Task: estimate the r²SCAN result for rhombohedral Si₃C (space group R3m, rhombohedral).
Answer: density of states within about 0.4 eV of the Fermi level 0.155 states/eV per atom

Task: estimate the GGA-PBEsol result for Au3Sb4Sn2 (space group P-3m1).
Answer: density of states within about 0.4 eV of the Fermi level 0.368 states/eV per atom

Q: What does PBE+D3 give for gold replacing copper in tetragonal SnCuAg (space group I4/mmm, tetragonal) (x_Au = 25%)?
A: The density of states within about 0.4 eV of the Fermi level is 0.329 states/eV per atom.

Task: estimate the LDA result for nickel replacing rhodium in cubic Al₄RhRu₃ (space group Im-3m, cubic) (1 in every 4 substituted).
Answer: density of states within about 0.4 eV of the Fermi level 0.626 states/eV per atom

Task: estimate the GGA-PBE result for neutral iron on the palladium site in rhombohedral PdFe (space group R-3m, rhombohedral) (32-atom host supercell).
Answer: density of states within about 0.4 eV of the Fermi level 0.970 states/eV per atom, spin polarisation near the Fermi level -64.87 %, net spin moment of the cell 53.26 μB and largest spin moment on one atom 2.984 μB

Task: estimate the LDA result for lead replacing titanium in tetragonal Ti₂ZrN₃ (space group I4/mmm, tetragonal) (1 in every 10 substituted).
Answer: density of states within about 0.4 eV of the Fermi level 0.381 states/eV per atom

Task: estimate the optB88-vdW result for Ti6Ni7Ga16 (space group Fm-3m).
Answer: density of states within about 0.4 eV of the Fermi level 0.445 states/eV per atom

Task: estimate the GGA-PBE result for orthorhombic Ga₃In₂AlSb₆ (space group C222, orthorhombic).
Answer: density of states within about 0.4 eV of the Fermi level 0.424 states/eV per atom and energy of mixing from InGaSb2 and AlGaSb2 in the C222 structure -5.995 meV/atom

Q: What does PBE+D3(BJ) give for aluminum replacing silicon (4-fold site) in orthorhombic Si₂CGe (space group Pmn2₁, orthorhombic) (1 in every 16 substituted)?
A: The density of states within about 0.4 eV of the Fermi level is 0.138 states/eV per atom.

Task: estimate the WC result for orthorhombic Ti₈CN₇ (space group Cmmm, orthorhombic).
Answer: density of states within about 0.4 eV of the Fermi level 0.390 states/eV per atom

Task: estimate the GGA-PBE result for a neutral zirconium-site vacancy in D022 Al₃Zr (36-atom host supercell).
Answer: density of states within about 0.4 eV of the Fermi level 0.380 states/eV per atom

Q: What does r²SCAN give for L12 Cu₃Au?
A: The density of states within about 0.4 eV of the Fermi level is 0.277 states/eV per atom.